Simulation summary

AM05 predicts that a Co-on-Mn substitution (CoMn) in zinc-blende manganese mononitride (F-43m, no. 216) (1 of 16 replaced) (remark: doubtful: the average over energy may be far from the value at the Fermi level itself, and can even change the other way) has a density of states within about 0.4 eV of the Fermi level of 0.902 states/eV per atom.

GGA-PBEsol predicts that a neutral missing P atom (VP) in orthorhombic BeGePAs (I2$_{1}$2$_{1}$2$_{1}$, no. 24) (64 atoms/cell) (remark: doubtful) has a net spin moment of the cell of 0.500 μB and a largest spin moment on one atom of 0.059 μB.